Simulation summary

MgZn$_3$O$_4$ (space group Cm), Cm site ordering, fraction of unlike pairs = 46%
functional: SevenNet-0+D3(BJ) (machine-learned potential)
formation energy: -1.80 eV per atom

Ir3Ge7-type Mo$_3$Sb$_7$
functional: revTPSS
remark: doubtful: it includes the strain energy of another functional's geometry
formation energy: -0.09 eV per atom

Zr$_2$I$_3$Br$_3$ (space group Pm)
functional: LDA
remark: doubtful: it includes the strain energy of another functional's geometry
formation energy: -1.55 eV per atom

NiAs-type CrTe
functional: PBE
formation energy: -0.03 eV per atom